DFT results

| Crystal | Symmetry | System | Theory | V/N [Å³/atom] |
|---|---|---|---|---|
| AgInSnTeSe3 | P1 | - | r²SCAN | 30.4 |
| ScAgSe2 | No. 160 | uniaxial strain ε = +1.5% along [0001] | PBEsol | 23.0 |
| Cd2Zn3S2Te3 | R3m | at 1 GPa | Stillinger-Weber (force field) | 26.3 |
| P4Se3 | Pnma | - | rVV10 | 26.6 |